First-principles data

PBE run on PtSeTe (P3m1, trigonal), (11-20) slab, 9.8 Å thin film finished: specific surface energy = 0.74 J/m2
AM05 run on B27 titanium monosilicide, (001) slab, 7.5 Å thin film (remark: doubtful: it includes the strain energy of another functional's geometry) finished: specific surface energy = 2.77 J/m2